{"formula": "HfGeS", "sg": "P4/nmm", "xc": "HSE", "DOS within ~0.2 eV of EF [states/eV per atom]": 0.080}
{"formula": "V2CO", "sg": "P4/mmm", "xc": "r²SCAN", "remark": "not the ground state; doubtful", "lowest Γ-point phonon frequency excluding acoustic modes (imaginary reported as negative) [cm⁻¹]": 157.7}